DFT results

gas-phase reaction Ru(cyclo[CHCHCHCHN])(EtCp) + SiF(OSiH3)3 → Ru(cyclo[CHCHCHCHN])F + Si(OSiH3)3(cyclo[C(CH2CH3)CHCHCHCH]), second reactant: a molecular model of a fluoride; surface modeled: silica by ωB97M-V//ωB97X-D3(BJ) -> Eckart κ(T) for the highest transition state at T = 100 °C 1, Eckart κ(T) for the highest transition state at T = 200 °C 1, Eckart κ(T) for the highest transition state at T = 300 °C 1, Eckart κ(T) for the highest transition state at T = 400 °C 1
gas-phase reaction Ta(CH3)3Cl2 + HCOOH → Ta(HCOO)(CH3)2Cl2 + CH4 by ωB97M-V//ωB97X-D3(BJ) -> Eckart κ(T) for the highest transition state at T = 100 °C 1.3, Eckart κ(T) for the highest transition state at T = 200 °C 1.2, Eckart κ(T) for the highest transition state at T = 300 °C 1.1, Eckart κ(T) for the highest transition state at T = 400 °C 1.1
gas-phase reaction Sn(CH3)(OH)3 + H2O → Sn(OH)4 + CH4 by ωB97M-V//ωB97X-D3(BJ) -> Eckart κ(T) for the highest transition state at T = 100 °C 5.8, Eckart κ(T) for the highest transition state at T = 200 °C 2.6, Eckart κ(T) for the highest transition state at T = 300 °C 1.9, Eckart κ(T) for the highest transition state at T = 400 °C 1.5
the gas-phase ligand exchange RhF6 + Ga(CH3)3 → Rh(CH3)F5 + Ga(CH3)2F by ωB97M-V//ωB97X-D3(BJ) -> Eckart κ(T) for the highest transition state at T = 100 °C 1, Eckart κ(T) for the highest transition state at T = 200 °C 1, Eckart κ(T) for the highest transition state at T = 300 °C 1, Eckart κ(T) for the highest transition state at T = 400 °C 1
the gas-phase ligand exchange SnH3Cl + AlH3 → SnH4 + AlH2Cl by ωB97M-V//ωB97X-D3(BJ) -> Eckart κ(T) for the highest transition state at T = 100 °C 1, Eckart κ(T) for the highest transition state at T = 200 °C 1, Eckart κ(T) for the highest transition state at T = 300 °C 1, Eckart κ(T) for the highest transition state at T = 400 °C 1
gas-phase reaction BBr(NH2)2 + NH3 → B(NH2)3 + HBr by ωB97M-V//ωB97X-D3(BJ) -> Eckart κ(T) for the highest transition state at T = 100 °C 1, Eckart κ(T) for the highest transition state at T = 200 °C 1, Eckart κ(T) for the highest transition state at T = 300 °C 1, Eckart κ(T) for the highest transition state at T = 400 °C 1
gas-phase reaction MoF5 + CH3OH → Mo(CH3O)F4 + HF by ωB97M-V//ωB97X-D3(BJ) -> Eckart κ(T) for the highest transition state at T = 100 °C 1, Eckart κ(T) for the highest transition state at T = 200 °C 1, Eckart κ(T) for the highest transition state at T = 300 °C 1, Eckart κ(T) for the highest transition state at T = 400 °C 1
gas-phase protolysis MoH2Cp2 + CH3CH(CH3)OH → MoH(CH3CH(CH3)O)Cp2 + H2 by ωB97M-V//ωB97X-D3(BJ) -> Eckart κ(T) for the highest transition state at T = 100 °C 3.2, Eckart κ(T) for the highest transition state at T = 200 °C 1.9, Eckart κ(T) for the highest transition state at T = 300 °C 1.5, Eckart κ(T) for the highest transition state at T = 400 °C 1.4
gas-phase protolysis Ru(Me-amd)2(CO)2 + HCOOH → Ru(Me-amd)(HCOO)(CO)2 + HMe-amd, HMe-amd: N,N'-dimethylacetamidine, Me-amd: N,N'-dimethylacetamidinate by ωB97M-V//ωB97X-D3(BJ) -> Eckart κ(T) for the highest transition state at T = 100 °C 1, Eckart κ(T) for the highest transition state at T = 200 °C 1, Eckart κ(T) for the highest transition state at T = 300 °C 1, Eckart κ(T) for the highest transition state at T = 400 °C 1
the gas-phase protolysis ReF6 + HCl → ReClF5 + HF by ωB97M-V//ωB97X-D3(BJ) -> Eckart κ(T) for the highest transition state at T = 100 °C 1.3, Eckart κ(T) for the highest transition state at T = 200 °C 1.2, Eckart κ(T) for the highest transition state at T = 300 °C 1.1, Eckart κ(T) for the highest transition state at T = 400 °C 1.1
Sn(CH3)4 + GeH4 → SnH(CH3)3 + GeH3CH3 (gas-phase ligand exchange) by ωB97M-V//ωB97X-D3(BJ) -> Eckart κ(T) for the highest transition state at T = 100 °C 1.1, Eckart κ(T) for the highest transition state at T = 200 °C 1.1, Eckart κ(T) for the highest transition state at T = 300 °C 1.1, Eckart κ(T) for the highest transition state at T = 400 °C 1
gas-phase ligand exchange MoH2(EtCp)2 + SiH2Cl2 → MoH(EtCp)2Cl + SiH3Cl by ωB97M-V//ωB97X-D3(BJ) -> Eckart κ(T) for the highest transition state at T = 100 °C 1, Eckart κ(T) for the highest transition state at T = 200 °C 1, Eckart κ(T) for the highest transition state at T = 300 °C 1, Eckart κ(T) for the highest transition state at T = 400 °C 1
gas-phase reaction MoH2Cp2 + cyclo[CH2SiH2CH2SiH2] → MoH(CH2SiH2CH2SiH3)Cp2, second reactant: a molecular model of a carbosilane ring of two Si; surface modeled: a low-k organosilicate by ωB97M-V//ωB97X-D3(BJ) -> Eckart κ(T) for the highest transition state at T = 100 °C 1.1, Eckart κ(T) for the highest transition state at T = 200 °C 1.1, Eckart κ(T) for the highest transition state at T = 300 °C 1, Eckart κ(T) for the highest transition state at T = 400 °C 1
oxidative addition reaction RhH(CO)3 + N2H4 → RhH(NH2)2(CO)3 in the gas phase by ωB97M-V//ωB97X-D3(BJ) (remark: spin-contaminated) -> Eckart κ(T) for the highest transition state at T = 100 °C 1.3, Eckart κ(T) for the highest transition state at T = 200 °C 1.2, Eckart κ(T) for the highest transition state at T = 300 °C 1.1, Eckart κ(T) for the highest transition state at T = 400 °C 1.1
the gas-phase protolysis MoHCp(CO)3 + HCl → MoCpCl(CO)3 + H2 by ωB97M-V//ωB97X-D3(BJ) -> Eckart κ(T) for the highest transition state at T = 100 °C 1.3, Eckart κ(T) for the highest transition state at T = 200 °C 1.2, Eckart κ(T) for the highest transition state at T = 300 °C 1.1, Eckart κ(T) for the highest transition state at T = 400 °C 1.1
gas-phase reaction Ru(cymene)(chd) + CH3 → Ru(cyclo[C(CH(CH3)2)CHCHC(CH2)CHCH])(chd) + CH4, chd: 1,3-cyclohexadiene, cymene: p-cymene by ωB97M-V//ωB97X-D3(BJ) -> Eckart κ(T) for the highest transition state at T = 100 °C 11, Eckart κ(T) for the highest transition state at T = 200 °C 4.1, Eckart κ(T) for the highest transition state at T = 300 °C 2.5, Eckart κ(T) for the highest transition state at T = 400 °C 1.9
the gas-phase reaction Ru(C2H5)Cp(CO)2 + Si(NH2)(OSiH3)3 → Ru(NHSi(OSiH3)3)Cp(CO)2 + C2H6, second reactant: a molecular model of an amino group on oxide; surface modeled: silicon oxynitride by ωB97M-V//ωB97X-D3(BJ) -> Eckart κ(T) for the highest transition state at T = 100 °C 1.6, Eckart κ(T) for the highest transition state at T = 200 °C 1.3, Eckart κ(T) for the highest transition state at T = 300 °C 1.2, Eckart κ(T) for the highest transition state at T = 400 °C 1.2
the gas-phase protolysis SiH(CH3)3 + HBr → SiBr(CH3)3 + H2 by ωB97M-V//ωB97X-D3(BJ) -> Eckart κ(T) for the highest transition state at T = 100 °C 1.2, Eckart κ(T) for the highest transition state at T = 200 °C 1.1, Eckart κ(T) for the highest transition state at T = 300 °C 1.1, Eckart κ(T) for the highest transition state at T = 400 °C 1.1
the gas-phase protolysis VCl4 + (CH3)3CNH2 → V((CH3)3CNH)Cl3 + HCl by ωB97M-V//ωB97X-D3(BJ) -> Eckart κ(T) for the highest transition state at T = 100 °C 1.8, Eckart κ(T) for the highest transition state at T = 200 °C 1.4, Eckart κ(T) for the highest transition state at T = 300 °C 1.3, Eckart κ(T) for the highest transition state at T = 400 °C 1.2
abstraction Sn(CH3)4(g) + OH(g) → Sn(CH2)(CH3)3(g) + H2O(g) by ωB97M-V//ωB97X-D3(BJ) -> Eckart κ(T) for the highest transition state at T = 100 °C 1.1, Eckart κ(T) for the highest transition state at T = 200 °C 1.1, Eckart κ(T) for the highest transition state at T = 300 °C 1.1, Eckart κ(T) for the highest transition state at T = 400 °C 1
the gas-phase protolysis Rh(EtCp)(chd) + HCl → Rh(chd)Cl + EtCpH, EtCpH: 1-ethylcyclopentadiene, chd: 1,3-cyclohexadiene by ωB97M-V//ωB97X-D3(BJ) -> Eckart κ(T) for the highest transition state at T = 100 °C 1, Eckart κ(T) for the highest transition state at T = 200 °C 1, Eckart κ(T) for the highest transition state at T = 300 °C 1, Eckart κ(T) for the highest transition state at T = 400 °C 1
gas-phase abstraction Mo((CH3)3CN)2Cl2 + SiH3 → Mo((CH3)3CN)2Cl + SiH3Cl by ωB97M-V//ωB97X-D3(BJ) -> Eckart κ(T) for the highest transition state at T = 100 °C 1, Eckart κ(T) for the highest transition state at T = 200 °C 1, Eckart κ(T) for the highest transition state at T = 300 °C 1, Eckart κ(T) for the highest transition state at T = 400 °C 1
abstraction Zn(C2H5)2(g) + O(g) → Zn(CH3CH)(C2H5)(g) + OH(g) by ωB97M-V//ωB97X-D3(BJ) -> Eckart κ(T) for the highest transition state at T = 100 °C 1, Eckart κ(T) for the highest transition state at T = 200 °C 1, Eckart κ(T) for the highest transition state at T = 300 °C 1, Eckart κ(T) for the highest transition state at T = 400 °C 1
gas-phase reaction Ru(cyclo[CHCHCHCHN])(EtCp) + Si(OH)3(Si(OH)3) → Ru(cyclo[CHCHCHCHN])(Si(OH)3) + Si(OH)3(cyclo[C(CH2CH3)CHCHCHCH]), second reactant: a molecular model of an oxygen vacancy, which is an Si-Si bond; surface modeled: silica by ωB97M-V//ωB97X-D3(BJ) -> Eckart κ(T) for the highest transition state at T = 100 °C 1, Eckart κ(T) for the highest transition state at T = 200 °C 1, Eckart κ(T) for the highest transition state at T = 300 °C 1, Eckart κ(T) for the highest transition state at T = 400 °C 1
gas-phase abstraction Rh(C2H4)2(acac) + F → Rh(CH3C(O)CHC(CH2)O)(C2H4)2 + HF, acac: acetylacetonate by ωB97M-V//ωB97X-D3(BJ) -> Eckart κ(T) for the highest transition state at T = 100 °C 1, Eckart κ(T) for the highest transition state at T = 200 °C 1, Eckart κ(T) for the highest transition state at T = 300 °C 1, Eckart κ(T) for the highest transition state at T = 400 °C 1
gas-phase reaction Hf(CH3CH(CH3)O)4 + SiH3NHSiH3 → Hf(CH3CH(CH3)O)3(N(SiH3)2) + CH3CH(CH3)OH, second reactant: a molecular model of an imide bridge; surface modeled: silicon nitride by ωB97M-V//ωB97X-D3(BJ) -> Eckart κ(T) for the highest transition state at T = 100 °C 1, Eckart κ(T) for the highest transition state at T = 200 °C 1, Eckart κ(T) for the highest transition state at T = 300 °C 1, Eckart κ(T) for the highest transition state at T = 400 °C 1
gas-phase reaction Rh(OH)2F4 + H2O → Rh(OH)3F3 + HF by ωB97M-V//ωB97X-D3(BJ) -> Eckart κ(T) for the highest transition state at T = 100 °C 1, Eckart κ(T) for the highest transition state at T = 200 °C 1, Eckart κ(T) for the highest transition state at T = 300 °C 1, Eckart κ(T) for the highest transition state at T = 400 °C 1
formation of Ru(N(CH3)2)F4 and SiH3F from RuF5 and SiH3N(CH3)2 by gas-phase ligand exchange by ωB97M-V//ωB97X-D3(BJ) -> tunneling correction κ (Eckart) for the highest-energy TS, quartet path, 100 °C 1, tunneling correction κ (Eckart) for the highest-energy TS, quartet path, 200 °C 1, tunneling correction κ (Eckart) for the highest-energy TS, quartet path, 300 °C 1, tunneling correction κ (Eckart) for the highest-energy TS, quartet path, 400 °C 1
gas-phase protonolysis Al(CH3CH(CH3)O)(CH3)2 + CH3OH → Al(CH3O)(CH3)2 + CH3CH(CH3)OH by ωB97M-V//ωB97X-D3(BJ) -> Eckart κ(T) for the highest transition state at T = 100 °C 1, Eckart κ(T) for the highest transition state at T = 200 °C 1, Eckart κ(T) for the highest transition state at T = 300 °C 1, Eckart κ(T) for the highest transition state at T = 400 °C 1
gas-phase ligand exchange AlH(CH3CH(CH3)O)(CH3) + SiH4 → AlH2(CH3CH(CH3)O) + SiH3CH3 by ωB97M-V//ωB97X-D3(BJ) -> Eckart κ(T) for the highest transition state at T = 100 °C 1.1, Eckart κ(T) for the highest transition state at T = 200 °C 1.1, Eckart κ(T) for the highest transition state at T = 300 °C 1, Eckart κ(T) for the highest transition state at T = 400 °C 1
formation of W(OH)F5 from WOF4 and HF via gas-phase addition by ωB97M-V//ωB97X-D3(BJ) (ωB97X-V for some structures) -> Eckart κ(T) for the highest transition state at T = 100 °C 2.5, Eckart κ(T) for the highest transition state at T = 200 °C 1.7, Eckart κ(T) for the highest transition state at T = 300 °C 1.4, Eckart κ(T) for the highest transition state at T = 400 °C 1.3
insertion GeCl4(g) + SiHCl(g) → GeCl3SiHCl2(g) by ωB97M-V//ωB97X-D3(BJ) -> Eckart κ(T) for the highest transition state at T = 100 °C 1, Eckart κ(T) for the highest transition state at T = 200 °C 1, Eckart κ(T) for the highest transition state at T = 300 °C 1, Eckart κ(T) for the highest transition state at T = 400 °C 1